Simulation summary

Within r²SCAN+rVV10, the (110) surface of Ba3P2O in Pbam (ending in Ba over Ba and P, from the bulk band edges) is found to have a valence band maximum below the vacuum level of 1.83 eV.
Within r²SCAN+rVV10, a (001) slab of tetragonal AgCd<sub>2</sub>InSe<sub>4</sub> in I-42m (top layer a half layer of Cd, then 2 Se, from the bulk band edges) is found to have a valence band maximum below the vacuum level of 5.45 eV.
The (011) surface of CsSmZnTe3 in Cmcm (ending in Zn over 2 Te, from the bulk band edges) was studied in r²SCAN+rVV10 (remark: 4f levels left out), where its valence band maximum below the vacuum level equals 5.01 eV.
Within r2SCAN meta-GGA, a (201) slab of monoclinic Al<sub>4</sub>O<sub>15</sub>Sc<sub>2</sub>Sr<sub>6</sub> in C2 (top layer a half layer of SrO, then SrAlO, from the bulk band edges) is found to have a valence band maximum below the vacuum level of 5.12 eV.
The (0001) surface of 2H-MoSe2 in P63/mmc (ending in Se over Mo, from the bulk band edges) was studied in HSE06 hybrid DFT, where its valence band maximum below the vacuum level equals 5.37 eV.
Within r²SCAN+rVV10, a (01-2) slab of triclinic C<sub>12</sub>H<sub>12</sub>Br<sub>2</sub>N<sub>2</sub>Zn in P-1 (top layer Br, then H, from the bulk band edges) is found to have a valence band maximum below the vacuum level of 6.66 eV.
Within r2SCAN meta-GGA, the (110) surface of CuNbO3 in C2/m (ending in O over O and Cu, from the bulk band edges) is found to have a valence band maximum below the vacuum level of 5.81 eV.
A (100) slab of monoclinic BCuS<sub>2</sub> in P2<sub>1</sub> (top layer S, then Cu, from the bulk band edges) was studied in r2SCAN meta-GGA, where its valence band maximum below the vacuum level equals 5.50 eV.
Within HSE06 hybrid DFT, a (10-1) slab of monoclinic InNbO<sub>6</sub>Sr<sub>2</sub> in P2<sub>1</sub>/c (top layer O, then O and O, from the bulk band edges) is found to have a valence band maximum below the vacuum level of 7.36 eV.
The (110) surface of Ag2CdSiTe2Se2 in C2 (ending in half a plane of Cd over Se, from the bulk band edges) was studied in r²SCAN+rVV10, where its valence band maximum below the vacuum level equals 5.45 eV.
Within HSE06 hybrid DFT, a (100) slab of crednerite (CuMnO<sub>2</sub>) (top layer O, then CuMn, from the bulk band edges) is found to have a valence band maximum below the vacuum level of 5.74 eV.
Within HSE06 hybrid DFT, a (100) slab of cubic ordered Cd<sub>0.875</sub>Zn<sub>0.125</sub>Te in F-43m (top layer a half layer of Cd, then 4 Te, from the bulk band edges) is found to have a valence band maximum below the vacuum level of 5.48 eV.